Calculated properties

formula, space group, functional, remark, lowest ω_opt(Γ) (< 0 if imaginary) [cm⁻¹]
monoclinic Cd2Sn4S3Se3, P2/m, MACE-MPA-0 (machine-learned potential), -, -47.47
monoclinic ZrS3, P21/m, GFN1-xTB (tight binding), doubtful: it relaxed to a cell whose proportions differ from the given one's by over 8%, 78.55
orthorhombic ScInZr2N4, Cmmm, PET-OMat-S (machine-learned potential), -, 125.4
Al4As3Sb, Cm, DFT (PBEsol), -, 55.97